Calculated properties

| Formula | Theory | Remark | Ideal work of separation [J/m^2] |
|---|---|---|---|
| (30-34)[1-210] STGB in hcp Hf | GGA-PBEsol | not checked against measurements | 3.39 |
| Σ99 (771)[1-10] symmetric tilt grain boundary in rock-salt MgO | HSE | not checked against measurements; a lower structure may exist; the work of separation may be too high; may not be converged; may depend on the cell's size | 2.01 |